First-principles data

formula & space group & theory & result \\
\hline
cubic LuGa$_{3}$ & Pm$\bar{3}$m & r2SCAN & phonon-limited resistivity at 300 K along the best direction in r2SCAN 12.55 μΩ cm; ratio of the highest to the lowest resistivity by direction in r2SCAN 1.00; phonon-limited resistivity at 77 K by Ziman's formula in r2SCAN 2.33 μΩ cm; rise of the phonon-limited resistivity with temperature at 300 K in r2SCAN 0.351 % per K; Drude lifetime of the electrons at 300 K in r2SCAN 6.9 fs; plasma energy in r2SCAN 7.52 eV \\
trigonal Zr$_{3}$RuOs$_{2}$ & P$\bar{3}$m1 & r2SCAN & phonon-limited resistivity at 300 K along the best direction in r2SCAN 4.75 μΩ cm; ratio of the highest to the lowest resistivity by direction in r2SCAN 1.01; phonon-limited resistivity at 77 K by Ziman's formula in r2SCAN 0.61 μΩ cm; rise of the phonon-limited resistivity with temperature at 300 K in r2SCAN 0.372 % per K; Drude lifetime of the electrons at 300 K 44.1 fs; plasma energy in r2SCAN 4.82 eV \\
tetragonal SnP & - & r2SCAN & phonon-limited resistivity at 300 K along the best direction in r2SCAN 6.00 μΩ cm; ratio of the highest to the lowest resistivity by direction in r2SCAN 8.05; phonon-limited resistivity at 77 K by Ziman's formula in r2SCAN 1.07 μΩ cm; rise of the phonon-limited resistivity with temperature at 300 K in r2SCAN 0.377 % per K; Drude lifetime of the electrons at 300 K in r2SCAN 10.6 fs; plasma energy in r2SCAN 7.39 eV \\
Ti5VC4 & C2/m & r2SCAN & phonon-limited resistivity at 300 K along the best direction in r2SCAN 57.97 μΩ cm \\
LaSi2 & P6/mmm & r2SCAN & phonon-limited resistivity at 300 K along the best direction in r2SCAN 25.17 μΩ cm; ratio of the highest to the lowest resistivity by direction in r2SCAN 2.57; phonon-limited resistivity at 77 K by Ziman's formula in r2SCAN 4.84 μΩ cm; rise of the phonon-limited resistivity with temperature at 300 K in r2SCAN 0.374 % per K; Drude lifetime of the electrons at 300 K in r2SCAN 4.0 fs; plasma energy in r2SCAN 6.19 eV \\
Hf2ZrC3 & P-3m1 & r2SCAN & phonon-limited resistivity at 300 K along the best direction in r2SCAN 14.66 μΩ cm; ratio of the highest to the lowest resistivity by direction in r2SCAN 1.01; phonon-limited resistivity at 77 K by Ziman's formula in r2SCAN 0.96 μΩ cm; rise of the phonon-limited resistivity with temperature at 300 K 0.508 % per K; Drude lifetime of the electrons at 300 K in r2SCAN 26.8 fs; plasma energy in r2SCAN 3.52 eV \\
trigonal AgZn$_{7}$Al$_{4}$ & P$\bar{3}$m1 & r2SCAN & phonon-limited resistivity at 300 K along the best direction in r2SCAN 6.78 μΩ cm \\
hexagonal Zr$_{3}$BeB$_{5}$ & P$\bar{6}$2m & r2SCAN & phonon-limited resistivity at 300 K along the best direction in r2SCAN 8.18 μΩ cm; ratio of the highest to the lowest resistivity by direction in r2SCAN 1.45; phonon-limited resistivity at 77 K by Ziman's formula in r2SCAN 0.49 μΩ cm; rise of the phonon-limited resistivity with temperature at 300 K 0.503 % per K; Drude lifetime of the electrons at 300 K in r2SCAN 23.7 fs; plasma energy in r2SCAN 4.76 eV \\
cubic Y$_{8}$N$_{7}$ & Fm$\bar{3}$m & r2SCAN & phonon-limited resistivity at 300 K along the best direction in r2SCAN 27.77 μΩ cm; ratio of the highest to the lowest resistivity by direction in r2SCAN 1.00; phonon-limited resistivity at 77 K by Ziman's formula 1.55 μΩ cm; rise of the phonon-limited resistivity with temperature at 300 K in r2SCAN 0.462 % per K; Drude lifetime of the electrons at 300 K in r2SCAN 21.2 fs; plasma energy in r2SCAN 2.88 eV \\
Mg2AgB3 & P-3m1 & r2SCAN & phonon-limited resistivity at 300 K along the best direction in r2SCAN 8.58 μΩ cm; ratio of the highest to the lowest resistivity by direction in r2SCAN 2.99; phonon-limited resistivity at 77 K by Ziman's formula in r2SCAN 0.73 μΩ cm; rise of the phonon-limited resistivity with temperature at 300 K 0.564 % per K; Drude lifetime of the electrons at 300 K in r2SCAN 17.7 fs; plasma energy in r2SCAN 5.00 eV \\
tetragonal Hf$_{2}$GeSiTe$_{2}$ & P$\bar{4}$m2 & r2SCAN & phonon-limited resistivity at 300 K along the best direction in r2SCAN 11.60 μΩ cm; ratio of the highest to the lowest resistivity by direction in r2SCAN 17.50; phonon-limited resistivity at 77 K by Ziman's formula in r2SCAN 2.18 μΩ cm; rise of the phonon-limited resistivity with temperature at 300 K in r2SCAN 0.381 % per K; Drude lifetime of the electrons at 300 K in r2SCAN 22.1 fs; plasma energy in r2SCAN 3.61 eV \\
Pd5InAs & P4/mmm & r2SCAN & phonon-limited resistivity at 300 K along the best direction in r2SCAN 9.79 μΩ cm; ratio of the highest to the lowest resistivity by direction in r2SCAN 1.56; phonon-limited resistivity at 77 K by Ziman's formula in r2SCAN 2.35 μΩ cm; rise of the phonon-limited resistivity with temperature at 300 K in r2SCAN 0.352 % per K; Drude lifetime of the electrons at 300 K in r2SCAN 35.5 fs; plasma energy in r2SCAN 3.27 eV \\